PBEsol run on tetragonal LaB2C2 (P4/mbm), wavelength: 633, thickness: 10 finished: a* = 5, b* (yellowness/blueness) = -1, chroma √(a*² + b*²) = 5, flat-surface absorptance averaged over the solar spectrum = 57 %, visible light transmittance of a film 10 nm thick = 56 %, bandwidth of hyperbolic dispersion = 0.00 eV